Calculated properties

Within vdW-DF-cx, La2PtN2 (I4/mmm) (remark: doubtful: it includes the strain energy of another functional's geometry) is found to have an E_form of -1.4 eV/atom.
Within GGA-PBEsol, TaCo2Ni (R-3m) is found to have a bulk modulus B_0 of 266 GPa.
Au2In (I4/mcm) was studied in GGA-PBEsol, where its E_form equals -0.1 eV/atom.
Within GGA-PBEsol, a substitutional Cr impurity at the Mn site in Nb6MnAl (Pm-3) (1 out of 4) is found to have a DOS within ~0.4 eV of E_F of 0.805 states/eV per atom.
Within r2SCAN-L, a substitutional Ge impurity at the Al site (next to 6 Al, 3 Mo and 3 Nb) in NbMo3Al2C2 (P3m1) (1 out of 8) is found to have a DOS within ~0.4 eV of E_F of 0.566 states/eV per atom.
Within r²SCAN, a neutral vacancy on the Ir sublattice in IrCuAl2 (Cmme) (32-atom supercell) is found to have an average outward relaxation of the first-neighbor shell around the defect of -0.013 Å and a maximum host-atom displacement of 0.067 Å.
BaSrLa2V2O8 (Amm2) was studied in MACE-MPA-0 (machine-learned potential), where its mean atomic volume equals 14 Å^3/atom.
Within r²SCAN, a neutral C interstitial in Zr3CN2 (P-6m2) (36-atom cell, from the pure elements) is found to have an energy of formation of 3.5 eV.
A neutral vacancy on the Ta sublattice (site 3 of 3) in Ta5WAl2C4 (P-3m1) (48-atom supercell) was studied in r²SCAN, where its DOS within ~0.4 eV of E_F equals 0.353 states/eV per atom.
A substitutional Co impurity at the Li site in LiIO3 (P3) (1 out of 6) was studied in r²SCAN, where its net spin magnetic moment per cell equals 2.001 μ_B and its maximum spin magnetic moment on a single atom equals 1.960 μ_B.
A substitutional Au impurity at the Pd site in Hf2PdAg3 (P4mm) (1 out of 4) was studied in GGA-PBEsol, where its substitution energy E_sub equals 0.4 eV.
A substitutional Co impurity at the Mo site in A15 Mo3Al (with 8.33% cobalt) was studied in HSE, where its DOS within ~0.4 eV of E_F equals 0.431 states/eV per atom.